| Formula | Symmetry | Method | Result |
|---|---|---|---|
| Be4 Pd1 Pt1 | F222 | GGA-PBEsol | smallest principal value of the phonon-limited resistivity tensor at 300 K with spin-orbit coupling (SOC) 13.59 μΩ·cm; resistivity anisotropy ρ_max/ρ_min with SOC 2.01; phonon-limited resistivity at 77 K from the Ziman formula, including spin-orbit coupling 1.77 μΩ·cm; temperature coefficient of the phonon-limited resistivity at 300 K with spin-orbit coupling 0.440 % per K; Drude scattering time τ at 300 K (with SOC) 16.7 fs; Drude plasma frequency ωp from PBEsol with SOC 4.18 eV |
| α-molybdenum disilicide | I4/mmm | Meep, on r2SCAN | polarization extinction ratio (PER) of the wire grid at 365 nm 50.2 dB; 365 nm transmittance as a wire-grid polarizer 51 % |